Calculated properties

a-InGaZnO4 (cooling rate 3 K/ps), Ga atom (neighbours O at 1.80, 1.81 and 1.88 Å; H at 1.61 Å; nearest metal Ga at 3.01 Å; 1.61 Å from the defect) at an O vacancy holding one H (charge +1; as H on metal; the missing O was bonded to 2 In and 1 Ga; nearest metals Ga at 1.8 Å, In at 2.0 Å, In at 2.4 Å, Zn at 3.2 Å and Zn at 3.3 Å)
functional: HSE06 on r²SCAN geometries
remark: such values missed their lab check; a learned potential made the glass
C_Q (e²qQ/h) of ⁷¹Ga: -17.4 MHz
asymmetry parameter η of the electric field gradient tensor: 0.42

non-crystalline In–Ga–Zn oxide with [In]:[Ga]:[Zn] = 2:1:2, Ga atom (bonded to 4 O; to 5 O without the defect; 2.37 Å from the defect) at an O vacancy holding two H (charge +2; as one H on metal and a hydroxyl; the missing O was bonded to 2 In, 1 Ga and 1 Zn; nearest metals Zn at 1.9 Å, In at 2.2 Å, Ga at 2.4 Å, In at 2.6 Å and Zn at 3.2 Å)
functional: r²SCAN
remark: such values missed their lab check; a learned potential made the glass
C_Q (e²qQ/h) of ⁷¹Ga: -24.9 MHz
asymmetry parameter η of the electric field gradient tensor: 0.79

non-crystalline In–Ga–Zn oxide with [In]:[Ga]:[Zn] = 2:1:1, Ga atom (neighbours O at 1.83, 1.84 and 1.90 Å; H at 1.64 Å; nearest metal Zn at 2.84 Å; 1.64 Å from the defect) at an O vacancy holding two H (charge +2; as one H on metal and a hydroxyl; the missing O was bonded to 2 Ga and 1 Zn; nearest metals Ga at 1.8 Å, Ga at 1.9 Å, Zn at 2.1 Å, Ga at 2.5 Å and Ga at 3.7 Å)
functional: HSE06 on r²SCAN geometries
remark: such values missed their lab check; a learned potential made the glass
C_Q (e²qQ/h) of ⁷¹Ga: 19.9 MHz
asymmetry parameter η of the electric field gradient tensor: 0.60

non-crystalline In–Ga–Zn oxide with [In]:[Ga]:[Zn] = 2:2:1, Ga atom (bonded to 6 O; 3.62 Å from the defect) at interstitial H (charge +1; as a hydroxyl; nearest metals In at 2.5 Å, In at 2.7 Å, In at 2.7 Å, In at 2.7 Å and Zn at 2.7 Å)
functional: LAK on r²SCAN geometries
remark: such values missed their lab check; a learned potential made the glass; includes a lasting rearrangement of the glass
C_Q (e²qQ/h) of ⁷¹Ga: -9.4 MHz

amorphous InGaO_x (In/Ga = 1/2), Ga atom (with a share of the trapped electrons; neighbours O at 1.88, 1.88 and 1.92 Å; nearest metal In at 2.68 Å; 1.49 Å from the defect) at an O vacancy (charge 0; the missing O was bonded to 2 In and 2 Ga; nearest metals Ga at 1.5 Å, In at 1.9 Å, In at 2.3 Å, Ga at 2.5 Å and Ga at 3.4 Å)
functional: LAK on r²SCAN geometries
remark: such values missed their lab check; a learned potential made the glass; the sign means little, as η is near 1
C_Q (e²qQ/h) of ⁷¹Ga: -17.1 MHz
asymmetry parameter η of the electric field gradient tensor: 0.97

amorphous Ga2O3, Ga atom (bonded to 4 O at 1.85 to 1.90 Å) (the lower in coupling of 2 such), defect-free, quenched sample 2
functional: r²SCAN with semicore states
remark: such values missed their lab check; a learned potential made the glass
C_Q (e²qQ/h) of ⁷¹Ga: 17.4 MHz

non-crystalline In–Ga–Zn oxide with [In]:[Ga]:[Zn] = 1:3:6, Ga atom (neighbours O at 1.82, 1.87, 1.92 and 2.06 Å; H at 1.71 Å; nearest metal Zn at 2.92 Å; 1.71 Å from the defect) at interstitial H (charge -1; as H on metal; nearest metals Ga at 1.7 Å, Zn at 1.8 Å, Ga at 2.2 Å, Ga at 2.6 Å and In at 3.5 Å)
functional: HSE06 on r²SCAN geometries
remark: such values missed their lab check; a learned potential made the glass; usually not the lowest form at this charge
C_Q (e²qQ/h) of ⁷¹Ga: 13.9 MHz
asymmetry parameter η of the electric field gradient tensor: 0.87

amorphous InGaO_x (In/Ga = 3/1), Ga atom (bonded to 4 O; to 5 O without the defect; 2.22 Å from the defect) at an O vacancy (charge 0; the missing O was bonded to 2 In and 2 Ga; nearest metals Ga at 1.8 Å, In at 1.9 Å, Ga at 2.2 Å, In at 2.7 Å and Ga at 3.3 Å)
functional: r²SCAN
remark: such values missed their lab check; a learned potential made the glass; it may ionize in a larger cell
C_Q (e²qQ/h) of ⁷¹Ga: 33.7 MHz
asymmetry parameter η of the electric field gradient tensor: 0.77

amorphous In-Ga-Zn oxide (In:Ga:Zn = 1:3:2), Ga atom (bonded to 5 O; 3.42 Å from the defect) at an O vacancy holding one H (charge -1; as H on metal; the missing O was bonded to 1 In, 1 Ga and 2 Zn; nearest metals Zn at 1.4 Å, Ga at 1.6 Å, Zn at 2.3 Å, In at 2.4 Å and Ga at 3.4 Å)
functional: HSE06 on r²SCAN geometries
remark: such values missed their lab check; a learned potential made the glass; it may ionize in a larger cell; metals trap two of the electrons, and in HSE06 such forms are almost never as stable as charge +1
C_Q (e²qQ/h) of ⁷¹Ga: 9.9 MHz

amorphous InGaO_x (In/Ga = 1/1), Ga atom (bonded to 4 O at 1.83 to 1.89 Å), undefected host, quenched structure no. 3
functional: HSE06 on r²SCAN geometries
remark: such values missed their lab check; a learned potential made the glass
C_Q (e²qQ/h) of ⁷¹Ga: 19.4 MHz

non-crystalline In–Ga–Zn oxide with [In]:[Ga]:[Zn] = 1:4:1, Ga atom (bonded to 5 O; 3.94 Å from the defect) at interstitial H (charge -1; as H on metal; nearest metals In at 1.9 Å, In at 2.0 Å, Zn at 2.8 Å, In at 2.9 Å and Ga at 3.2 Å)
functional: HSE06 on r²SCAN geometries
remark: such values missed their lab check; a learned potential made the glass; usually not the lowest form at this charge
C_Q (e²qQ/h) of ⁷¹Ga: 15.9 MHz

amorphous GaZnO_x (Ga/Zn = 1/1), Ga atom (bonded to 4 O at 1.81 to 1.95 Å), undefected host, quenched structure no. 2
functional: r²SCAN
remark: such values missed their lab check; a learned potential made the glass; the sign means little, as η is near 1
C_Q (e²qQ/h) of ⁷¹Ga: -16.3 MHz
asymmetry parameter η of the electric field gradient tensor: 0.91